PBEsol ΔSCF on r2SCAN+rVV10 geometries run on clean (111) surface of platinum, surface Pt atom (bonded to 9 Pt, and to Mo of the adsorbate; 0.1 Å below the adsorbate-free surface's top heavy atom) beside the adsorbed product of the step Mo(CO)6 → Mo(CO)5* + CO*, areal coverage of 0.94 per square nanometer (remark: its lab check passed, but had no case like this; the program warned about the relaxation's electronic state; the product may have lower forms) finished: EB(Pt 4f7/2) (EF = 0, calibrated to one experimental line) = 71.21 eV, Pt 4f7/2 CLS relative to the substrate component = 0.14 eV